Task: estimate the r²SCAN+U+rVV10 shifted to the HSE06 gap result for Rb3NaFe2Cl8 (rubidium sodium iron chloride) (space group C2/m, no. 12).
Answer: direct-transition absorption onset at α = 1 × 10⁴ cm⁻¹ 3.95 eV, calculated excess of the optical onset over the energy gap 0.24 eV, direct-transition absorption onset at α = 10 × 10⁴ cm⁻¹ 5.72 eV, linear absorption coefficient (direct transitions, 589 nm) 0.00 per μm and ideal solar cell efficiency η (thickness L = 0.5 μm, direct absorption) 0.1 %

Task: estimate the r²SCAN+rVV10 shifted to the HSE06 gap result for Ca2PbGeCl8 (space group P2/m).
Answer: direct-transition absorption onset at α = 1 × 10⁴ cm⁻¹ 4.47 eV, calculated excess of the optical onset over the energy gap 0.33 eV, direct-transition absorption onset at α = 10 × 10⁴ cm⁻¹ 4.81 eV, linear absorption coefficient (direct transitions, 589 nm) 0.00 per μm and ideal solar cell efficiency η (thickness L = 0.5 μm, direct absorption) 0.0 %

Q: What does r²SCAN shifted to the HSE06 gap give for LuInO3 (lutetium indium oxide) (space group P6_3cm, no. 185)?
A: The direct-transition absorption onset at α = 1 × 10⁴ cm⁻¹ is 3.62 eV, the calculated excess of the optical onset over the energy gap is 0.28 eV, the direct-transition absorption onset at α = 10 × 10⁴ cm⁻¹ is 4.45 eV, the linear absorption coefficient (direct transitions, 589 nm) is 0.00 per μm and the ideal solar cell efficiency η (thickness L = 0.5 μm, direct absorption) is 0.8 %.

Task: estimate the r²SCAN shifted to the HSE06 gap result for Rb2NaReO4 (space group I-4).
Answer: direct-transition absorption onset at α = 1 × 10⁴ cm⁻¹ 3.14 eV, calculated excess of the optical onset over the energy gap 0.21 eV, direct-transition absorption onset at α = 10 × 10⁴ cm⁻¹ 3.26 eV, linear absorption coefficient (direct transitions, 589 nm) 0.00 per μm and ideal solar cell efficiency η (thickness L = 0.5 μm, direct absorption) 2.5 %

Q: What does r²SCAN+rVV10 shifted to the HSE06 gap give for C12H17N3O2S (space group Pc, no. 7)?
A: The direct-transition absorption onset at α = 1 × 10⁴ cm⁻¹ is 4.50 eV, the calculated excess of the optical onset over the energy gap is 0.04 eV, the direct-transition absorption onset at α = 10 × 10⁴ cm⁻¹ is 4.58 eV, the linear absorption coefficient (direct transitions, 589 nm) is 0.00 per μm and the ideal solar cell efficiency η (thickness L = 0.5 μm, direct absorption) is 0.0 %.

Task: estimate the r²SCAN+rVV10 shifted to the HSE06 gap result for Tl5BrCl4 (space group R-3m, no. 166).
Answer: direct-transition absorption onset at α = 1 × 10⁴ cm⁻¹ 2.96 eV, calculated excess of the optical onset over the energy gap 0.05 eV, direct-transition absorption onset at α = 10 × 10⁴ cm⁻¹ 3.96 eV, linear absorption coefficient (direct transitions, 589 nm) 0.00 per μm and ideal solar cell efficiency η (thickness L = 0.5 μm, direct absorption) 5.0 %

Q: What does r²SCAN+rVV10 shifted to the HSE06 gap give for FrMgBr3 (francium magnesium bromide) (space group P6_3/mmc, no. 194)?
A: The direct-transition absorption onset at α = 1 × 10⁴ cm⁻¹ is 5.53 eV, the calculated excess of the optical onset over the energy gap is 0.23 eV, the direct-transition absorption onset at α = 10 × 10⁴ cm⁻¹ is 6.46 eV, the linear absorption coefficient (direct transitions, 589 nm) is 0.00 per μm and the ideal solar cell efficiency η (thickness L = 0.5 μm, direct absorption) is 0.0 %.

Task: estimate the r²SCAN+rVV10 shifted to the HSE06 gap result for K2ThI4Br2 (space group C2/m, no. 12).
Answer: direct-transition absorption onset at α = 1 × 10⁴ cm⁻¹ 4.20 eV, calculated excess of the optical onset over the energy gap 0.20 eV, direct-transition absorption onset at α = 10 × 10⁴ cm⁻¹ 4.34 eV, linear absorption coefficient (direct transitions, 589 nm) 0.00 per μm and ideal solar cell efficiency η (thickness L = 0.5 μm, direct absorption) 0.0 %

Q: What does r²SCAN shifted to the HSE06 gap with spin–orbit coupling give for CsPbPO4 (space group Pnma, no. 62)?
A: The direct-transition absorption onset at α = 1 × 10⁴ cm⁻¹ is 4.78 eV, the calculated excess of the optical onset over the energy gap is 0.10 eV, the direct-transition absorption onset at α = 10 × 10⁴ cm⁻¹ is 4.95 eV, the linear absorption coefficient (direct transitions, 589 nm) is 0.00 per μm and the ideal solar cell efficiency η (thickness L = 0.5 μm, direct absorption) is 0.0 %.

Q: What does r²SCAN shifted to the HSE06 gap give for Ca2SnO4 (calcium tin oxide) (space group Pccn, no. 56)?
A: The direct-transition absorption onset at α = 1 × 10⁴ cm⁻¹ is 4.91 eV, the calculated excess of the optical onset over the energy gap is 0.14 eV, the direct-transition absorption onset at α = 10 × 10⁴ cm⁻¹ is 5.74 eV, the linear absorption coefficient (direct transitions, 589 nm) is 0.00 per μm and the ideal solar cell efficiency η (thickness L = 0.5 μm, direct absorption) is 0.0 %.

Task: estimate the r²SCAN shifted to the HSE06 gap result for CeTiO4 (cerium titanium oxide) (space group P2/c, no. 13).
Answer: direct-transition absorption onset at α = 1 × 10⁴ cm⁻¹ 3.45 eV, calculated excess of the optical onset over the energy gap 0.18 eV, direct-transition absorption onset at α = 10 × 10⁴ cm⁻¹ 3.58 eV, linear absorption coefficient (direct transitions, 589 nm) 0.00 per μm and ideal solar cell efficiency η (thickness L = 0.5 μm, direct absorption) 1.4 %

Q: What does r²SCAN+rVV10 shifted to the HSE06 gap give for CmTe2O5Br (space group I4/mmm, no. 139)?
A: The direct-transition absorption onset at α = 1 × 10⁴ cm⁻¹ is 3.68 eV, the calculated excess of the optical onset over the energy gap is 0.07 eV, the direct-transition absorption onset at α = 10 × 10⁴ cm⁻¹ is 4.03 eV, the linear absorption coefficient (direct transitions, 589 nm) is 0.00 per μm and the ideal solar cell efficiency η (thickness L = 0.5 μm, direct absorption) is 0.6 %.

Q: What does r²SCAN shifted to the HSE06 gap with spin–orbit coupling give for NaLi2SbBr6 (space group R3, no. 146)?
A: The direct-transition absorption onset at α = 1 × 10⁴ cm⁻¹ is 3.54 eV, the calculated excess of the optical onset over the energy gap is 0.02 eV, the direct-transition absorption onset at α = 10 × 10⁴ cm⁻¹ is 3.59 eV, the linear absorption coefficient (direct transitions, 589 nm) is 0.00 per μm and the ideal solar cell efficiency η (thickness L = 0.5 μm, direct absorption) is 1.1 %.

Task: estimate the r²SCAN+rVV10 shifted to the HSE06 gap result for NaTl2InCl6 (sodium thallium indium chloride) (space group I4/m, no. 87).
Answer: direct-transition absorption onset at α = 1 × 10⁴ cm⁻¹ 4.96 eV, calculated excess of the optical onset over the energy gap 0.47 eV, direct-transition absorption onset at α = 10 × 10⁴ cm⁻¹ 5.53 eV, linear absorption coefficient (direct transitions, 589 nm) 0.00 per μm and ideal solar cell efficiency η (thickness L = 0.5 μm, direct absorption) 0.0 %

Q: What does r²SCAN+rVV10 shifted to the HSE06 gap give for Li3InBr6 (lithium indium bromide) (space group C2/c, no. 15)?
A: The direct-transition absorption onset at α = 1 × 10⁴ cm⁻¹ is 4.01 eV, the calculated excess of the optical onset over the energy gap is 0.10 eV, the direct-transition absorption onset at α = 10 × 10⁴ cm⁻¹ is 4.21 eV, the linear absorption coefficient (direct transitions, 589 nm) is 0.00 per μm and the ideal solar cell efficiency η (thickness L = 0.5 μm, direct absorption) is 0.0 %.

Q: What does r²SCAN+rVV10 shifted to the HSE06 gap give for CsSmTiS4 (space group P21/m) (remark: 4f levels left out)?
A: The direct-transition absorption onset at α = 1 × 10⁴ cm⁻¹ is 3.26 eV, the calculated excess of the optical onset over the energy gap is 0.15 eV, the direct-transition absorption onset at α = 10 × 10⁴ cm⁻¹ is 3.44 eV, the linear absorption coefficient (direct transitions, 589 nm) is 0.00 per μm and the ideal solar cell efficiency η (thickness L = 0.5 μm, direct absorption) is 2.5 %.

Q: What does r²SCAN+rVV10 shifted to the HSE06 gap give for C14H11ClO2 (space group P-1)?
A: The direct-transition absorption onset at α = 1 × 10⁴ cm⁻¹ is 3.30 eV, the calculated excess of the optical onset over the energy gap is 0.03 eV, the direct-transition absorption onset at α = 10 × 10⁴ cm⁻¹ is 3.39 eV, the linear absorption coefficient (direct transitions, 589 nm) is 0.00 per μm and the ideal solar cell efficiency η (thickness L = 0.5 μm, direct absorption) is 2.0 %.

Task: estimate the r²SCAN shifted to the HSE06 gap result for TlYCu2F8 (thallium yttrium copper fluoride) (space group I422, no. 97).
Answer: direct-transition absorption onset at α = 1 × 10⁴ cm⁻¹ 3.87 eV, calculated excess of the optical onset over the energy gap 0.00 eV, direct-transition absorption onset at α = 10 × 10⁴ cm⁻¹ 3.90 eV, linear absorption coefficient (direct transitions, 589 nm) 0.00 per μm and ideal solar cell efficiency η (thickness L = 0.5 μm, direct absorption) 0.1 %

Task: estimate the r²SCAN+rVV10 shifted to the HSE06 gap result for CsSrHoCl6 (cesium strontium holmium chloride) (space group P312, no. 149) (remark: 4f levels left out).
Answer: direct-transition absorption onset at α = 1 × 10⁴ cm⁻¹ 7.06 eV, calculated excess of the optical onset over the energy gap 0.05 eV, direct-transition absorption onset at α = 10 × 10⁴ cm⁻¹ 7.17 eV, linear absorption coefficient (direct transitions, 589 nm) 0.00 per μm and ideal solar cell efficiency η (thickness L = 0.5 μm, direct absorption) 0.0 %

Q: What does r²SCAN shifted to the HSE06 gap give for LiBaYS3 (lithium barium yttrium sulfide) (space group Cmcm, no. 63)?
A: The direct-transition absorption onset at α = 1 × 10⁴ cm⁻¹ is 3.31 eV, the calculated excess of the optical onset over the energy gap is 0.54 eV, the direct-transition absorption onset at α = 10 × 10⁴ cm⁻¹ is 4.31 eV, the linear absorption coefficient (direct transitions, 589 nm) is 0.00 per μm and the ideal solar cell efficiency η (thickness L = 0.5 μm, direct absorption) is 2.1 %.

Q: What does r²SCAN shifted to the HSE06 gap with spin–orbit coupling give for Na2SrPbF6 (sodium strontium lead fluoride) (space group R3, no. 146)?
A: The direct-transition absorption onset at α = 1 × 10⁴ cm⁻¹ is 5.81 eV, the calculated excess of the optical onset over the energy gap is 0.03 eV, the direct-transition absorption onset at α = 10 × 10⁴ cm⁻¹ is 5.91 eV, the linear absorption coefficient (direct transitions, 589 nm) is 0.00 per μm and the ideal solar cell efficiency η (thickness L = 0.5 μm, direct absorption) is 0.0 %.

Task: estimate the r²SCAN+rVV10 shifted to the HSE06 gap result for C10H16N8O3 (space group I4_1, no. 80).
Answer: direct-transition absorption onset at α = 1 × 10⁴ cm⁻¹ 4.22 eV, calculated excess of the optical onset over the energy gap 0.06 eV, direct-transition absorption onset at α = 10 × 10⁴ cm⁻¹ 4.22 eV, linear absorption coefficient (direct transitions, 589 nm) 0.00 per μm and ideal solar cell efficiency η (thickness L = 0.5 μm, direct absorption) 0.0 %

Q: What does r²SCAN shifted to the HSE06 gap with spin–orbit coupling give for Bi3BO6 (space group Pnma, no. 62)?
A: The direct-transition absorption onset at α = 1 × 10⁴ cm⁻¹ is 3.08 eV, the calculated excess of the optical onset over the energy gap is 0.27 eV, the direct-transition absorption onset at α = 10 × 10⁴ cm⁻¹ is 3.39 eV, the linear absorption coefficient (direct transitions, 589 nm) is 0.00 per μm and the ideal solar cell efficiency η (thickness L = 0.5 μm, direct absorption) is 3.8 %.

Task: estimate the r²SCAN+U+rVV10 shifted to the HSE06 gap result for Mn2I3Br (space group P3m1, no. 156).
Answer: direct-transition absorption onset at α = 1 × 10⁴ cm⁻¹ 3.99 eV, calculated excess of the optical onset over the energy gap 0.86 eV, direct-transition absorption onset at α = 10 × 10⁴ cm⁻¹ 4.42 eV, linear absorption coefficient (direct transitions, 589 nm) 0.00 per μm and ideal solar cell efficiency η (thickness L = 0.5 μm, direct absorption) 0.1 %

Task: estimate the r²SCAN+rVV10 shifted to the HSE06 gap result for C12H8N4Nd2O14 (space group C2/c, no. 15) (remark: 4f levels left out).
Answer: direct-transition absorption onset at α = 1 × 10⁴ cm⁻¹ 4.58 eV, calculated excess of the optical onset over the energy gap 0.04 eV, direct-transition absorption onset at α = 10 × 10⁴ cm⁻¹ 4.67 eV, linear absorption coefficient (direct transitions, 589 nm) 0.00 per μm and ideal solar cell efficiency η (thickness L = 0.5 μm, direct absorption) 0.0 %

Q: What does r²SCAN shifted to the HSE06 gap with spin–orbit coupling give for LaBi3O4Cl4 (space group Amm2, no. 38)?
A: The direct-transition absorption onset at α = 1 × 10⁴ cm⁻¹ is 3.60 eV, the calculated excess of the optical onset over the energy gap is 0.38 eV, the direct-transition absorption onset at α = 10 × 10⁴ cm⁻¹ is 4.18 eV, the linear absorption coefficient (direct transitions, 589 nm) is 0.00 per μm and the ideal solar cell efficiency η (thickness L = 0.5 μm, direct absorption) is 1.0 %.

Task: estimate the r²SCAN+U shifted to the HSE06 gap result for RbTlUBr6 (rubidium thallium uranium bromide) (space group P-31c, no. 163).
Answer: direct-transition absorption onset at α = 1 × 10⁴ cm⁻¹ 3.71 eV, calculated excess of the optical onset over the energy gap 0.75 eV, direct-transition absorption onset at α = 10 × 10⁴ cm⁻¹ 4.59 eV, linear absorption coefficient (direct transitions, 589 nm) 0.00 per μm and ideal solar cell efficiency η (thickness L = 0.5 μm, direct absorption) 1.3 %

Q: What does r²SCAN shifted to the HSE06 gap give for BeP2O6 (space group P2_1/c, no. 14)?
A: The direct-transition absorption onset at α = 1 × 10⁴ cm⁻¹ is 8.99 eV, the calculated excess of the optical onset over the energy gap is 0.78 eV, the direct-transition absorption onset at α = 10 × 10⁴ cm⁻¹ is 9.97 eV, the linear absorption coefficient (direct transitions, 589 nm) is 0.00 per μm and the ideal solar cell efficiency η (thickness L = 0.5 μm, direct absorption) is 0.0 %.

Task: estimate the r²SCAN+rVV10 shifted to the HSE06 gap result for AlHCl4 (space group C2/c, no. 15).
Answer: direct-transition absorption onset at α = 1 × 10⁴ cm⁻¹ 6.91 eV, calculated excess of the optical onset over the energy gap 0.16 eV, direct-transition absorption onset at α = 10 × 10⁴ cm⁻¹ 7.33 eV, linear absorption coefficient (direct transitions, 589 nm) 0.00 per μm and ideal solar cell efficiency η (thickness L = 0.5 μm, direct absorption) 0.0 %

Q: What does r²SCAN+rVV10 shifted to the HSE06 gap give for C14H15IO4S (space group P-1, no. 2)?
A: The direct-transition absorption onset at α = 1 × 10⁴ cm⁻¹ is 4.48 eV, the calculated excess of the optical onset over the energy gap is 0.11 eV, the direct-transition absorption onset at α = 10 × 10⁴ cm⁻¹ is 4.51 eV, the linear absorption coefficient (direct transitions, 589 nm) is 0.00 per μm and the ideal solar cell efficiency η (thickness L = 0.5 μm, direct absorption) is 0.0 %.

Task: estimate the r²SCAN+rVV10 shifted to the HSE06 gap result for C11H9F2NO3 (space group P21).
Answer: direct-transition absorption onset at α = 1 × 10⁴ cm⁻¹ 5.67 eV, calculated excess of the optical onset over the energy gap 0.02 eV, direct-transition absorption onset at α = 10 × 10⁴ cm⁻¹ 5.69 eV, linear absorption coefficient (direct transitions, 589 nm) 0.00 per μm and ideal solar cell efficiency η (thickness L = 0.5 μm, direct absorption) 0.0 %

Q: What does r²SCAN shifted to the HSE06 gap give for Sr3MgGe2O8 (space group P-3m1, no. 164)?
A: The direct-transition absorption onset at α = 1 × 10⁴ cm⁻¹ is 5.84 eV, the calculated excess of the optical onset over the energy gap is 0.19 eV, the direct-transition absorption onset at α = 10 × 10⁴ cm⁻¹ is 6.57 eV, the linear absorption coefficient (direct transitions, 589 nm) is 0.00 per μm and the ideal solar cell efficiency η (thickness L = 0.5 μm, direct absorption) is 0.0 %.